| compound | space group | theory | remark | result |
|---|---|---|---|---|
| trigonal WHfS₃Se | P3m1 | rVV10 | - | frequency of the lowest Γ-point optical mode (negative values denote imaginary frequencies) 26.16 cm^-1 |
| Ag2ZnPbO4 | I-4 | GAM | doubtful: it relaxed to a cell whose proportions differ from the given one's by over 8% | formation enthalpy -0.6 eV per atom |